Calculations on trigonal Na₂Sn₂Ge₂O₇ (#147) with r2SCAN meta-GGA yield a volume of 15 Å³ per atom.

With r2SCAN meta-GGA, we obtain for Y2CoAl3 (R-3m) a unscreened plasma energy of free electrons of 3.15 eV, a lowest plasmon of 14.67 eV, a plasmonic quality −ε1/ε2 at 633 nm of 0.15, a sunlight absorbed by an opaque piece of 42 %, a daylight through a 10 nm film of 26 % and a mean interband ε2 from 800 to 2500 nm of 40.

Calculations on tetragonal Mg₃₀ZnVO₃₂ (#123) with r2SCAN+U yield a nearest neighbours (Mg–O) of 2.07 Å, a nearest neighbours (Zn–O) of 2.08 Å and a nearest neighbours (V–O) of 2.13 Å.

With r2SCAN meta-GGA, we obtain for monoclinic La₂ZnGa₂ (#12) a net moment of 0.1 μB per atom.